DFT results

With HSE06 on r²SCAN geometries, we obtain for an O atom (bonded to 1 In and 2 Ga; 2.90 Å from the defect) at interstitial H (charge -1; as H on metal; nearest metals Zn at 1.8 Å, In at 1.9 Å, In at 2.8 Å, Ga at 2.8 Å and In at 3.1 Å) in low-density a-InGaZnO₄ (ρ = 5.24 g/cm³) (remark: such values missed their lab check; a learned potential made the glass; usually not the lowest form at this charge; the sign means little, as η is near 1) a ¹⁷O quadrupolar coupling constant C_Q of -6.16 MHz.